Task: estimate the DFT-r2SCAN result for the Ta-Si pair (TaHf–SiHf) in ordered Hf0.5Zr0.5O2 [Pc] (polar orthorhombic phase, Hf and Zr in alternate (001) planes, charge +1, C1 symmetry, local vibrational mode: the highest of 3, mainly a stretch of O-Si) (remark: its lab check passed, but had no case like this).
Answer: mode frequency (harmonic) 885 cm^-1, ω_harm (defect ²⁸Si → ³⁰Si) 875 cm^-1 and harmonic frequency ω with an O atom 1.64 Å away from the defect's Si labeled as ¹⁸O instead of ¹⁶O 854 cm^-1

Q: What does HSE06-D3(BJ) give for the band of the umbrella of CH3 bonded to N (mixed with the antisymmetric deformation of CH3 bonded to N; 7 modes per cell) at the reacting site after the step Hf(NMe2)4 → Hf(NMe2)3* + NMe2* on bare AlN(10-10) surface (in-plane cell area of 0.9 nm²) (remark: the product may have lower forms)?
A: The intensity-weighted ⟨ν̃_harm⟩ is 1437 cm^-1.

Task: estimate the DFT (LDA) result for tetragonal (P42/nmc) HfO2 with La on 12.5% of the cation sites and compensating vacancies on 3.12% of the O sites, with the dopants clustered on neighbouring sites (stress-free, Hf28La4O62 cell) (remark: the same calculation in r2SCAN+rVV10 missed its lab check; the polar phase is strongly distorted; the tetragonal cell is distorted, and is tetragonal only on average).
Answer: energy referenced to the polar Pca21 structure -22.8 meV per formula unit

Q: What does harmonic transition-state theory on optB88-vdW//rev-vdW-DF2 give for the reaction H2* → 2 H* on Si-terminated PtSi(011) (axes b < a < c) precovered with 5.1 H per nm² (in-plane cell area 1.58 nm²) (remark: the same calculation in rev-vdW-DF2 missed its lab check on clean surfaces' barriers)?
A: The log10 of the forward rate constant in s⁻¹ at 200 °C is 1.8, the log10 of the forward rate constant in s⁻¹ at 300 °C is 3.2, the log10 of the forward rate constant in s⁻¹ at 400 °C is 4.2, the log10 of the reverse rate coefficient in s⁻¹ per surface site at 300 °C, for unit coverages of the reacting species is 8.4 and the log10 of the reactive sticking coefficient at 300 °C, neglecting site blocking by the layer is -8.5.

Q: What does r²SCAN molecular dynamics give for the recoil ejection of H from the surface of H/Si(110) at 1 ML on top Si sites, with an excess of 4.8 H per nm² (T = 0 K, cell area A = 1.25 nm², outward recoil ⊥ surface, outermost H bound to 1 surface Si) (remark: not checked against measurements)?
A: The estimated outward kinetic energy of the ejected H atom after a recoil of 4.049 eV is 0.11 eV and the estimated outward kinetic energy of the ejected H atom after a recoil of 5.634 eV is 1.75 eV.

Task: estimate the RPBE on r²SCAN+rVV10 geometries result for the W/o-HfO2/W stack in short circuit ((001)-oriented Pca2_1 film, (110)-oriented metal) (8 cation planes thick, bcc W strained to fit the film, abrupt single-domain model, polarization counted from cubic fluorite, with 1 O removed for each outermost cation at its top interface, polarized away from the top interface) (remark: not checked against measurements).
Answer: ΔΦ_Bn (top interface, vs. stoichiometric interface) -0.15 eV

Q: What does DFT-r2SCAN give for B transport along the coincidence interface of Cu(111) with Ru(0001) (13:12 interface supercell, azimuthal rotation 16.1°, misfit strain of -2.7% and -2.7% taken up by Ru) (remark: this method missed its lab check; an idealized interface)?
A: The solute segregation energy from the preferred site in bulk copper (negative for binding) is -1.69 eV.

Q: What does r²SCAN+rVV10 on r²SCAN geometries give for one impact of a neutral 15 eV Ar atom on O-dosed clean W(110), 14.2 O atoms/nm² (incident along the normal, on a line that passes 1.43 Å from O 1.2 Å above the top and 1.75 Å from O 1.2 Å above the top, slab at 0 K, at the moment of the greatest force on the projectile) (remark: not checked against measurements; one trajectory, not a mean)?
A: The system potential energy measured from that of the unperturbed target and the free projectile is 11.40 eV.

Q: What does DFT-r2SCAN give for the Ge-Ca pair (GeAl–CaAl) in sapphire (alumina) (charge state 0)?
A: The average Bader charge of 3 O atoms 1.6 Å from the defect center is -1.53 e, the average Bader charge of 3 O atoms 2.8 Å from the defect center is -1.63 e, the average Bader charge of 2 Al atoms 2.9 Å from the defect center is 2.52 e, the average Bader charge of 3 O atoms 2.9 Å from the defect center is -1.55 e, the average Bader charge of 3 Al atoms 3.0 Å from the defect center is 2.52 e and the average Bader charge of 2 O atoms 4.6 Å from the defect center is -1.68 e.

Q: What does r²SCAN on HSE06 geometries give for the vacancy-Ti pair (VO–TiHf) in orthorhombic hafnium oxide [Pca21] (charge -1, spin 1/2, on the O site with 4 Hf at a mean 2.18 Å, about C1 symmetry, nucleus: O with 1 Ti at 2.09 Å and 3 Hf at 2.15 to 2.27 Å, 2.09 Å from the atom with the most spin) (remark: the electron may be partly the host's own; in a test radical the isotropic part was over 25% off the all-electron value)?
A: The isotropic hyperfine interaction with the oxygen-17 nucleus is 1.94 MHz and the uniaxial hyperfine constant b of the oxygen-17 nucleus (A∥ = a + 2b) is -1.83 MHz.

Q: What does HSE06 on r²SCAN+rVV10 geometries give for layered hexagonal (held flat) AlN with Zn on 8.33% of the cation sites and Hf on 8.33% of the cation sites (clamped to the wurtzite phase's (0001) plane at +1% biaxial strain, one quasi-random Al40Zn4Hf4N48 cell) (remark: not checked against measurements)?
A: The energy relative to the wurtzite film is 291.9 meV per formula unit.

Task: estimate the HSE06-D3(BJ)//r²SCAN+rVV10 with a ωB97M-V cluster correction result for the etch step (*O)3SiF + HF(g) + H2O(g) → (*O)2SiF2 + *OH + H2O(g) (HF breaking the Si-O back bond, with H2O as the proton's relay; biaxially strained by -4%) on α-cristobalite SiO2(101) slab terminated by 4.9 single Si–OH groups per nm² of surface (simulation cell of 1.50 nm²) (remark: not checked against measurements; a better way to the gas may need less).
Answer: desorption energy E_des of the volatile product 0.35 eV

Q: What does DFT-r2SCAN give for an O atom (bonded to 3 In and 1 Zn; 3.68 Å from the defect) at interstitial H (charge +1; as a hydroxyl; nearest metals In at 2.8 Å, Zn at 2.8 Å, In at 2.9 Å, Ga at 3.4 Å and In at 3.7 Å) in non-crystalline In–Ga–Zn oxide with [In]:[Ga]:[Zn] = 10:1:1 (remark: such values missed their lab check; a learned potential made the glass; includes a lasting rearrangement of the glass)?
A: The ¹⁷O QCC (C_Q) is 1.53 MHz and the EFG asymmetry parameter η is 0.41.

Task: estimate the r²SCAN+rVV10 result for the band of the rock of SH2 bonded to Zn (mixed with the wag of SH2 bonded to Zn; the lower in wavenumber of 2 such; one mode per cell) at the reacting site after the step S-H* + HfCl4 → S-HfCl3* + HCl on ZnS(110) (B3 structure) with a partially dissociated H2S layer (1:1 with surface Zn, one-third present as SH + H) (in-plane cell area of 1.2 nm²) (remark: the product may have lower forms).
Answer: weight of the assigned motion in the band 75 %

Q: What does ωB97X-D3(BJ) give for the transition state of the gas-phase abstraction Ir(EtCp)(CO)2 + H → Ir(cyclo[C(CHCH3)CHCHCHCH])(CO)2 + H2 (doublet path)?
A: The distance between the C and H atoms of the bond being broken is 1.29 Å, the bond order (Mayer) of the C–H bond undergoing cleavage is 0.54, the incipient H–H bond length is 0.99 Å and the Mayer bond order of the forming H-H bond is 0.45.

Task: estimate the G0W0@ωB97X-D3(BJ)//ωB97X-D3(BJ) result for gaseous SnMe4 (name: tetramethyltin) (remark: not checked against measurements).
Answer: binding energy of occupied level 2, counted from the highest, with levels of like energy grouped 13.8 eV, binding energy of occupied level 3, counted from the highest, with levels of like energy grouped 14.1 eV, binding energy of occupied level 4, counted from the highest, with levels of like energy grouped 14.9 eV, binding energy of occupied level 5, counted from the highest, with levels of like energy grouped 21.8 eV and binding energy of occupied level 6, counted from the highest, with levels of like energy grouped 22.5 eV